Computed values

crystal	case	functional	remark	result
cluster of 6 Pd atoms on the clean rutile TiO2(110) surface	lowest-energy 3D or upright configuration	r2SCAN+rVV10	depends on the slab's thickness	minimum intra-cluster Pd-Pd bond length 2.48 Å; shortest distance to a surface O atom 2.02 Å; total Bader charge of the cluster 0.61 e; total Hirshfeld spin moment of the cluster 0.0 Bohr magnetons; cluster–support adhesion energy, E_adh (gas-phase cluster fixed in the adsorbed geometry as reference, positive for binding) 6.26 eV
a 5-atom Pd cluster on Rh(111)	lowest heaped or upright form	GGA-PBEsol	-	minimum intra-cluster Pd-Pd bond length 2.60 Å; shortest distance to a surface Rh atom 2.55 Å; total Bader charge of the cluster -0.15 e; total Hirshfeld spin moment of the cluster 0.0 Bohr magnetons; cluster–support adhesion energy, E_adh (gas-phase cluster fixed in the adsorbed geometry as reference, positive for binding) 9.84 eV